First-principles data

Within ωB97M-V//ωB97X-D3(BJ), I atom elimination from GeI2 upon gas-phase electron capture to leave the GeI⁻ anion (remark: not checked against measurements) is found to have a thermochemical threshold at 0 K of 1.10 eV. Within PBE0-D3(BJ)//ωB97X-D3(BJ), the gas-phase dissociative ionization e⁻ + GaCl2(NC4H8) → GaCl2⁺ + NC4H8 + 2 e⁻ (ligand: pyrrolidino) (remark: not checked against measurements) is found to have a thermochemical threshold at 0 K of 11.11 eV. Within B2GP-PLYP-D3(BJ)//ωB97X-D3(BJ), the gas-phase dissociative electron attachment e⁻ + B(OEt)3 → B(OEt)2 + OEt⁻ (remark: not checked against measurements) is found to have a thermochemical threshold at 0 K of 4.14 eV. Within B2GP-PLYP-D3(BJ)//ωB97X-D3(BJ), the gas-phase dissociative ionization e⁻ + SiF4(NMe3) → SiF4 + NMe3⁺ + 2 e⁻ (remark: not checked against measurements) is found to have a thermochemical threshold at 0 K of 8.19 eV. the gas-phase dissociative ionization e⁻ + HfCl(NH2)2 → HfCl(NH2) + NH2⁺ + 2 e⁻ was studied in r2SCAN-D4//ωB97X-D3(BJ) (remark: not checked against measurements; the spin-orbit correction may lower a closed shell slightly too much), where its thermochemical threshold at 0 K equals 15.66 eV. the gas-phase dissociative electron attachment e⁻ + SiCl3(OMe) → SiCl2(OMe) + Cl⁻ was studied in B2GP-PLYP-D3(BJ)//ωB97X-D3(BJ) (remark: not checked against measurements), where its thermochemical threshold at 0 K equals 1.24 eV. the gas-phase dissociative electron attachment e⁻ + RuCpMe(CO)2 → RuCpMe(CO)⁻ + CO was studied in r2SCAN-D4//ωB97X-D3(BJ) (remark: not checked against measurements), where its thermochemical threshold at 0 K equals 0.96 eV. the gas-phase dissociative electron attachment e⁻ + AlMe2(Me-amd) → AlMe(Me-amd) + CH3⁻ (Me-amd: N,N'-dimethylacetamidinato) was studied in PBE0-D3(BJ)//ωB97X-D3(BJ) (remark: not checked against measurements), where its thermochemical threshold at 0 K equals 3.57 eV.